First-principles data

Cu7Al (space group #166), (11-20)-oriented surface, thickness t = 6.4 Å by DFT-PBEsol => near-Fermi-level density of states (DOS, window half-width ≈ 0.2 eV) 0.304 states/eV per atom
Mo4S5Se2Te, neutral Se vacancy (site 2 of 2) in a sheet, 36-atom cell by DFT-HSE06 (remark: doubtful) => ionization potential (IP) 5.66 eV
KCrS2 (potassium chromium disulfide) (space group #164), (11-20)-oriented surface, thickness t = 3.6 Å by mBEEF => work function φ 3.61 eV
ScBi3O6 (space group #14), bismuth-site lead (Pb_Bi) (6-fold site), substituted fraction x = 1/12 by DFT-r2SCAN => total spin magnetic moment of the cell 1 μ_B, largest single-site spin moment (m_max) 0.187 μ_B
InAlN2 (space group #31), neutral nitrogen monovacancy (V_N) (site 3 of 4), calculated in a cell of 32 atoms by DFT-HSE06 => calculated maximum bandgap in the neighbourhood of the Fermi energy 2.076 eV, calculated E_gap (HOMO-LUMO) 0.000 eV, largest single-site spin moment (m_max) 0.033 μ_B; vs experiment: Al0.5In0.5N (alloy, wurtzite, P63mc): optical gap = 2.56 eV (film, sputtered on sapphire, degenerate n-type 10^20-10^21 cm-3, Burstein-Moss shifted)
Sr3Au4Cu2 (space group #12), copper-site silver (Ag_Cu), substituted fraction x = 1/6 by DFT-r2SCAN => ΔE_sub -0.17 eV
CaPdAgZn (space group #160), (11-20)-oriented surface, thickness t = 4.4 Å by r2SCAN+SOC => E_surf 0.94 J m-2
BaSrIn2I6 (space group #146) by DFT-PBEsol => volume 47.0 Å³ per atom
GaAl5As5Sb (space group #156), antimony-site selenium (Se_Sb), substituted fraction x = 1/4 by DFT-HSE06 => calculated maximum bandgap in the neighbourhood of the Fermi energy 1.352 eV, calculated E_gap (HOMO-LUMO) 0.000 eV
NbCo2Te3 (space group #11), ultrathin sheet, 1 ML by DFT-HSE06 (remark: doubtful: it includes the strain energy of another functional's geometry) => formation energy per atom -0.38 eV/atom
In2AlN3 (space group #164), (10-10)-oriented surface, thickness t = 13.6 Å by DFT-HSE06 (remark: doubtful) => work function φ 5.03 eV
CaCu2GeSe4 (space group #121), (100)-oriented surface, thickness t = 9.1 Å by DFT-PBEsol => E_surf 0.65 J m-2
V4C2PS (space group #187), carbon-site nitrogen (N_C), substituted fraction x = 1/8 by r2SCAN+D3(BJ)-ATM => near-Fermi-level density of states (DOS, window half-width ≈ 0.4 eV) 0.602 states/eV per atom
BaO (barium monoxide) (space group #136) by DSH => calculated bandgap 4.34 eV; vs experiment: BaO (Fm-3m): band gap = 4.2 eV (single crystal)
Li8Be4Sn3Ge (space group #215) by MACE-MPA-0 (machine-learned potential) => polycrystalline transverse sound velocity 3.095 km/s, Debye temperature from elastic constants 422.9 K
Sc4BiTe3 (space group #47) by PET-OMat-S (machine-learned potential) => formation energy per atom -0.99 eV/atom
Pt3Sb2 (space group Ibam) by MVS => near-Fermi-level density of states (DOS, window half-width ≈ 0.2 eV) 0.310 states/eV per atom
La2Ni2Zn (space group #71), neutral lanthanum monovacancy (V_La), calculated in a cell of 30 atoms by DFT-PBEsol => near-Fermi-level density of states (DOS, window half-width ≈ 0.4 eV) 0.795 states/eV per atom
Co4Al5Si (space group C2/m), (010) surface, 4.0 Å film by r2SCAN-L => near-Fermi-level density of states (DOS, window half-width ≈ 0.2 eV) 0.861 states/eV per atom
Ti2CrTa3C6 (space group P-1) by PBEsol+DMFT => largest paramagnetic-state d-shell local moment at long times 1.282 μ_B, largest instantaneous d-electron local moment 2.230 μ_B
Na5InS4 (space group #11), neutral sulfur monovacancy (V_S) (site 2 of 3), 40-site supercell, all Δμ = 0 relative to the elemental phases by DFT-PBEsol => defect formation enthalpy ΔHf 2.56 eV
MgZnSSe (space group #8) by DFT-r2SCAN => length of lattice vector a 14.78 angstrom, b-axis lattice constant 4.007 angstrom, unit cell dimension c 9.551 angstrom, angle β between the conventional lattice vectors a and c 105.1 °
K3InBr4 (space group #139), (100)-oriented surface, thickness t = 16.3 Å by r2SCAN+D3(BJ)-ATM => ionization potential (IP) 4.57 eV
PdNiCu2 (space group #166), (11-20)-oriented surface, thickness t = 7.8 Å by DFT-r2SCAN (remark: doubtful: it includes the strain energy of another functional's geometry) => E_surf 1.79 J m-2